Calculated properties

According to r²SCAN, Sr incorporated on the Mg sublattice in tetragonal magnesium difluoride (remark: this charge state isn't settled) has a distance from the Sr atom to its nearest neighbour, F (charge +1) of 2.22 Å and a displacement of the Sr atom from the lattice site (charge +1) of 0.46 Å.